Calculated properties

* w-AlN, substitutional Cl impurity at the N site, ground-state configuration in each charge state: HSE06 (remark: not checked against measurements) ε(+1/0) − E_VBM at ΔV/V = -1.5% (hydrostatic) 5.067 eV, ε(+1/0) − E_VBM at ΔV/V = +1.5% (hydrostatic) 5.114 eV, (+1/0) charge transition level above the VBM at -2% biaxial strain in the (001) plane 4.900 eV, (+1/0) charge transition level above the VBM at +2% biaxial strain in the (001) plane 5.189 eV, defect level E(+1/0) − Ev in the most stable orientation, uniaxially stressed along [100] to -1% strain 5.081 eV, defect level E(+1/0) − Ev in the most stable orientation, uniaxially stressed along [100] to +1% strain 5.118 eV